First-principles data

Within r2SCAN, tetragonal titanium aluminum silicide (Ti<sub>2</sub>AlSi) (P4/mmm) is found to have an energy of formation of -0.53 eV per atom.

Within HSE06, rhombohedral calcium tantalum phosphide (CaTaP<sub>2</sub>) (R-3m) (remark: doubtful: it includes the strain energy of another functional's geometry) is found to have an energy of formation of -1.00 eV per atom.

Ca6PtAg (Amm2) was studied in LDA (remark: doubtful: it includes the strain energy of another functional's geometry), where its energy of formation equals -0.37 eV per atom.

orthorhombic W-Mo compound W<sub>5</sub>Mo (Cmmm) was studied in PET-OMat-S (machine-learned potential), where its energy of formation equals -0.01 eV per atom.

tetragonal lithium thallium gallium selenide (Li<sub>2</sub>TlGaSe<sub>4</sub>) (I-4) was studied in PBEsol, where its energy of formation equals -0.74 eV per atom.

Au5Pt3 (P4/mmm) was studied in vdW-DF3-opt2, where its energy of formation equals 0.04 eV per atom.

Within PBEsol, CoNi8 (I4/mmm) is found to have an energy of formation of -0.01 eV per atom.

rhombohedral Mg-La-Pt-Au compound MgLaPtAu (R3m) was studied in vdW-DF-cx, where its energy of formation equals -0.83 eV per atom.